First-principles data

Task: estimate the TASK result for Cs2CaCdI6 (#164).
Answer: calculated min. direct gap 3.736 eV

Q: What does r2SCAN+D3(BJ) give for the (100) surface plane of Ca2AsH (#129) (film thickness 6.5 Å)?
A: The electron affinity χ is 1.62 eV.

Task: estimate the DFT-PBEsol result for UPO4Cl (Cmcm) (remark: doubtful).
Answer: electronic density of states near the Fermi level (within about 0.4 eV) 0.803 states/eV per atom and spin polarization ratio near the Fermi energy 99.69 %

Q: What does DFT (r2SCAN) give for the (10-10) surface plane of Ti3Pd4In2 (#164) (film thickness 11.5 Å)?
A: The electronic density of states near the Fermi level (within about 0.2 eV) is 0.768 states/eV per atom, the spin polarization ratio near the Fermi energy is 6.81 % and the maximum spin magnetic moment on a single atom is 0.962 μB.

Task: estimate the DFT-PBEsol result for the (10-10) surface plane of Ag3ZnAl6 (#164) (film thickness 7.6 Å).
Answer: surface energy σ 0.88 J/m^2

Task: estimate the hybrid DFT (HSE06) result for Al(Sn) (site 1 of 4) in Sn4GeS4Se (#8) (1 of 12 replaced) (remark: doubtful: it includes the strain energy of another functional's geometry).
Answer: substitution energy E_sub -0.40 eV

Task: estimate the DFT-PBEsol result for As substituting for In in CuInTe2 (I-42d) (1 in 8).
Answer: calculated gap between the highest occupied and lowest unoccupied levels 0.191 eV

Task: estimate the DFT (r2SCAN) result for Pd(Ge) in Cr3Ge (#223) (12.5% Pd-doped).
Answer: electronic density of states near the Fermi level (within about 0.4 eV) 0.735 states/eV per atom

Task: estimate the r2SCAN+rVV10+SOC result for Cd(In) in In2GaAs2Sb (#119) (1 of 10 replaced) (remark: doubtful: it includes the strain energy of another functional's geometry).
Answer: substitution energy E_sub 0.65 eV

Q: What does PET-MAD-S 1.6 (machine-learned potential) give for the (101) surface plane of TiTaSi (#129) (film thickness 9.6 Å)?
A: The surface energy σ is 2.82 J/m^2.

Task: estimate the DFT-PBEsol result for neutral H(i) in VPt4Ni3 (#139) (pure-element reservoirs, 32-atom supercell).
Answer: formation enthalpy 0.06 eV

Q: What does HISS give for the (101) surface plane of Ti3RuZn2 (#123) (film thickness 8.8 Å)?
A: The calculated band gap is 0.00 eV.

Q: What does DFT (r2SCAN) give for Ge(Ni) (next to 4 Co, 4 Ni and 4 Pd) in FeCo2PdNi4 (#115) (1 of 16 replaced)?
A: The electronic density of states near the Fermi level (within about 0.4 eV) is 0.768 states/eV per atom, the spin polarization ratio near the Fermi energy is -62.22 %, the net spin magnetic moment per cell is 37.72 μB and the maximum spin magnetic moment on a single atom is 3.064 μB.

Task: estimate the DFT-PBEsol result for neutral Rh(Ir) (site 1 of 2) in Y2Ir4RhB4 (#69) (pure-element reservoirs, 33-atom supercell).
Answer: formation enthalpy -0.13 eV

Q: What does DFT (r2SCAN) give for neutral N(i) in cubic Laves phase CaRh2 (24-atom supercell)?
A: The electronic density of states near the Fermi level (within about 0.4 eV) is 0.816 states/eV per atom.

Task: estimate the DFT-PBEsol result for CoAuSn4 (#166).
Answer: calculated band gap 0.00 eV